| crystal | symmetry | system | functional | remark | result | experimental value |
|---|---|---|---|---|---|---|
| GaNbO4 | C2/m | (100) surface, 6.0 Å film | RPBE | - | electron affinity χ 3.72 eV | - |
| FeCoAs2 | Pmn21 | (100) surface, 6.8 Å film | PBE | doubtful: it includes the strain energy of another functional's geometry | surface formation energy 1.95 J m⁻² | - |
| Mn2STe | No. 160 | - | PET-OMat-S (machine-learned potential) | - | lowest optical phonon frequency at Γ (imaginary shown as negative) 31.47 1/cm | - |
| MgCdO2 | No. 123 | - | revTPSS | - | energy of mixing ΔE_mix (reference states: MgO and CdO, both in space group Fm-3m) 146.7 meV per atom | - |
| BeCdSn2P4 | I-4 | (100) surface, 5.7 Å film | HSE06@PBE | - | theoretical direct band gap 1.602 eV | - |
| Sn3SiC4 | No. 215 | neutral interstitial H atom (H_{i}), supercell size: 32 atoms, reference: pure elements | WC | doubtful: it includes the strain energy of another functional's geometry | defect formation energy 2.11 eV | - |
| CoAl | No. 194 | (10-10) slab, film 4.6 angstroms in thickness | PBEsol | doubtful: the cells may differ in a second way, such as a distortion that only some of them made, so their differences needn't come from the stated change | vacuum work function 4.65 eV | - |
| Ti2N2O | No. 36 | (010) slab, film 6.1 angstroms in thickness | PBE | - | average nearest-neighbor distance 1.809 Å; film thickness t from the outermost nuclear positions 5.858 Å; closest atom–atom distance 1.762 Å | - |
| Mn | No. 225 | (001) slab, film 7.0 angstroms in thickness | PET-OMat-S (machine-learned potential) | - | surface formation energy 2.52 J m⁻² | - |
| RuMnO4 | No. 65 | - | optB86b-vdW | doubtful | magnetic moment 0.26 μB/atom | - |
| Sr2AlTaO6 | No. 123 | - | r2SCAN | - | lattice parameter a 3.932 Å; cell parameter along the c axis 7.812 Å; density 6.588 g/cc; average nearest-neighbor distance 2.084 Å; mean separation ⟨d⟩ between tantalum and its 6 closest neighbors 1.965 Å | - |
| TiTaAl4 | No. 38 | (010) slab, film 5.8 angstroms in thickness | PBE | - | DOS near EF (about ±0.2 eV) 0.622 states/eV per atom | - |
| wurtzite CuI | No. 186 | - | PBE0 | - | theoretical widest gap in the density of states around EF 3.585 eV; theoretical ε(lowest unoccupied) − ε(highest occupied) 3.585 eV | CuI (F-43m): band gap = 3.0 eV (approximate) |
| HfZr3Au6In6 | No. 121 | - | r2SCAN | - | average volume per atom 20.0 Å^3/atom | - |
| Li3Cl2I | I4/mmm | (110) surface, 13.7 Å film | PBE0@PBE | - | theoretical direct band gap 6.575 eV | - |
| Pt2Si | I4/mmm | (100) surface, 9.8 Å film | PBE | - | vacuum work function 5.32 eV | Pt2Si (I4/mmm): work function = 5.6 eV (approximate mid-value of reported values) |
| InAlGa2O6 | No. 146 | - | LDA | doubtful | harmonic average of the effective mass of holes over crystal directions 1.601 m_e | - |
| α-Si3N4 | - | neutral vacancy on the N sublattice (V_{N}) (site 1 of 4), 28-atom simulation cell | PBEsol+D3 | - | net spin magnetic moment per cell 1 μB; largest atomic spin magnetic moment 0.344 μB | - |
| AgAl | No. 166 | (10-11) slab, film 5.1 angstroms in thickness | r2SCAN | doubtful | DOS near EF (about ±0.2 eV) 0.325 states/eV per atom | - |
| ScAlO3 | No. 155 | Zn-for-Al substitution (Zn_{Al}), site fraction 1/8 | LAK | - | net spin magnetic moment per cell 1 μB; largest atomic spin magnetic moment 0.122 μB | - |
| LiAg2Ga | Fm-3m | (110) surface, 4.5 Å film | PBEsol | doubtful | DOS near EF (about ±0.2 eV) 0.368 states/eV per atom | - |
| Hf3GeO8 | No. 215 | Zr-for-Hf substitution (Zr_{Hf}), site fraction 1/6 | revPBE | doubtful: it includes the strain energy of another functional's geometry | substitution energy -0.03 eV | - |
| GaAl4Sb5 | R3m | (11-20) surface, 6.5 Å film | r2SCAN | - | electron affinity χ 4.80 eV | - |
| rhombohedral Sb | - | (10-11) slab, film 14.4 angstroms in thickness | PBE+D3(BJ) | - | DOS near EF (about ±0.2 eV) 0.136 states/eV per atom | - |
| GaAlSb2 | No. 160 | neutral Ga-on-Sb antisite (Ga_{Sb}) (next to 3 Al and 1 Ga), supercell size: 28 atoms, reference: pure elements | r2SCAN | doubtful: it includes the strain energy of another functional's geometry | defect formation energy 2.12 eV | - |
| rock-salt InAs | No. 225 | (001) slab, film 17.3 angstroms in thickness | PBE | - | vacuum work function 4.53 eV | InAs (F-43m): work function = 4.55 eV (300 K, photoelectric emission) |
| GaS | - | free-standing 2D crystal | PBE | - | ionization energy 6.27 eV | - |
| Bi6Te5SSe3 | - | free-standing 2D crystal | PBE | - | average nearest-neighbor distance 3.017 Å; thickness between the outermost atoms 7.279 Å; lattice parameter a 7.448 Å; mean separation ⟨d⟩ between tellurium and its 3 closest neighbors 3.122 Å; mean separation ⟨d⟩ between sulfur and its 3 closest neighbors 3.115 Å | - |
| NbC | No. 194 | (0001) slab, film 6.7 angstroms in thickness | RPBE | - | vacuum work function 3.37 eV | NbC (Fm-3m): work function = 3.8 eV |
| Pb6SSe2Te3 | C2/m | (010) surface, 19.9 Å film | PBEsol | - | average nearest-neighbor distance 2.976 Å; film thickness t from the outermost nuclear positions 17.88 Å; closest atom–atom distance 2.769 Å | - |
| Ba2ZrTiO6 | No. 99 | - | MACE-MPA-0+D3(BJ) (machine-learned potential) | - | average volume per atom 14.2 Å^3/atom | - |
| W | Pm-3n | (111) surface, 5.5 Å film | r2SCAN | doubtful: it includes the strain energy of another functional's geometry | surface formation energy 3.85 J m⁻² | W (Im-3m): mean surface energy = 3 J/m² |